Computed values

crystal & space group & theory & remark & highest zone-center phonon [cm⁻¹] \\
\hline
C$_2$InSiZr$_4$ & P-6m2 & DFT (PBEsol) & without LO-TO splitting & 574 \\